Calculated properties

compound  symmetry  system  functional  remark  result
LaAuAl  P-6m2  -  optB88-vdW  -  density of states within about 0.2 eV of the Fermi energy 0.942 states/eV per atom; avg. Fermi velocity vF 3.237 10⁵ m/s; G_VRH 29.14 GPa; VRH Young's modulus 76.83 GPa; elastic tensor component C11 137.9 GPa; elastic tensor component C12 65.97 GPa
ordered Hf₀.₅Ti₀.₅Te₂  C2/m, monoclinic  -  BEEF-vdW  -  density of states within about 0.2 eV of the Fermi energy 0.377 states/eV per atom
neptunium dihydride (NpH₂)  Fm-3m, cubic  -  PBEsol  not the ground state; doubtful  density of states within about 0.2 eV of the Fermi energy 1.467 states/eV per atom
Au₂NiPd₃  P4/mmm, tetragonal  fixed Pd₃NiCu₂ cell  r2SCAN  -  density of states within about 0.2 eV of the Fermi energy 0.579 states/eV per atom; degree of spin polarisation around EF -54.41 %; largest local spin magnetic moment μ_spin 0.946 μ_B
Sr2Ni2Al  Immm  -  r2SCAN  -  density of states within about 0.2 eV of the Fermi energy 0.466 states/eV per atom
In₄GeO₃  I4/mmm, tetragonal  -  r2SCAN  -  density of states within about 0.2 eV of the Fermi energy 0.290 states/eV per atom
MnMgBa₂O₆  Fm-3m, cubic  -  LAK  -  density of states within about 0.2 eV of the Fermi energy 0.857 states/eV per atom; degree of spin polarisation around EF 99.86 %; largest local spin magnetic moment μ_spin 2.664 μ_B
Pd₄Pt₃La₂  Fmmm, orthorhombic  -  r2SCAN-L  -  density of states within about 0.2 eV of the Fermi energy 0.434 states/eV per atom
WTe₃  Cmcm, orthorhombic  -  HSE06  -  density of states within about 0.2 eV of the Fermi energy 0.247 states/eV per atom
Pd₅NiSi₃  I-4m2, tetragonal  -1% strain applied along the [100] axis  HSE06  -  density of states within about 0.2 eV of the Fermi energy 0.349 states/eV per atom; strain energy Es 0.742 meV atom⁻¹; axial stress under uniaxial loading (tensile positive) -1.654 GPa
δ-WN  P-6m2  +3% uniaxial strain along [0001]  HSE06  -  density of states within about 0.2 eV of the Fermi energy 0.452 states/eV per atom; avg. Fermi velocity vF 8.148 10⁵ m/s; strain energy Es 14.29 meV atom⁻¹; axial stress under uniaxial loading (tensile positive) 16.57 GPa
Zr₄B₃C  Pm-3m, cubic  -  r2SCAN-L  -  density of states within about 0.2 eV of the Fermi energy 0.501 states/eV per atom
MoNa₂F₆  P-31m, trigonal  -0.75% equibiaxial strain in (10-10)  r2SCAN  -  density of states within about 0.2 eV of the Fermi energy 0.644 states/eV per atom; degree of spin polarisation around EF 100 %; largest local spin magnetic moment μ_spin 1.746 μ_B; strain energy Es -4.247 meV atom⁻¹; average in-plane normal stress (+ tensile, − compressive) -0.506 GPa
Sn₂ScLa₂  Immm, orthorhombic  -  r2SCAN  -  density of states within about 0.2 eV of the Fermi energy 0.863 states/eV per atom; G_VRH 37.99 GPa; VRH Young's modulus 94.03 GPa; VRH Poisson's ratio 0.237; vL (polycrystal) 4.272 km/s; polycrystalline transverse sound velocity 2.507 km/s
ZnCuSi₂O₆  P3m1, trigonal  -  PBEsol  -  density of states within about 0.2 eV of the Fermi energy 0.166 states/eV per atom; degree of spin polarisation around EF -91.31 %; largest local spin magnetic moment μ_spin 0.620 μ_B
Ni2PdSn2  P3m1  +1% biaxial strain in the (0001) plane  MVS  -  density of states within about 0.2 eV of the Fermi energy 0.443 states/eV per atom
ScRu2As2  I4/mmm  on the lattice of ScRu2P2  PBEsol  -  density of states within about 0.2 eV of the Fermi energy 0.403 states/eV per atom
rutile-type ruthenium oxide  -  under biaxial strain of -3% in the (001) plane, other dimensions fixed  PBEsol  -  density of states within about 0.2 eV of the Fermi energy 0.529 states/eV per atom; strain energy Es 37.69 meV atom⁻¹; average in-plane normal stress (+ tensile, − compressive) -20.41 GPa
Zr3Fe2Cu  Cmmm  +1% biaxial strain in the (001) plane  AM05  -  density of states within about 0.2 eV of the Fermi energy 0.703 states/eV per atom
NbZrSe2Te2  Cm  -  vdW-DF-cx  -  density of states within about 0.2 eV of the Fermi energy 0.561 states/eV per atom
CoMoTa  P3m1, trigonal  -  r2SCAN  -  density of states within about 0.2 eV of the Fermi energy 0.838 states/eV per atom; avg. Fermi velocity vF 3.526 10⁵ m/s; degree of spin polarisation around EF -16.47 %; largest local spin magnetic moment μ_spin 1.658 μ_B
Ti2RuPt3Si4  P-4m2  at 15 GPa  r2SCAN  -  density of states within about 0.2 eV of the Fermi energy 0.380 states/eV per atom
SnNbTiHf  P4mm, tetragonal  -  PBEsol+SOC  -  density of states within about 0.2 eV of the Fermi energy 0.717 states/eV per atom; avg. Fermi velocity vF 3.652 10⁵ m/s
Al₂Nb₃  P4/mbm, tetragonal  under 20 GPa  vdW-DF-C09  -  density of states within about 0.2 eV of the Fermi energy 0.372 states/eV per atom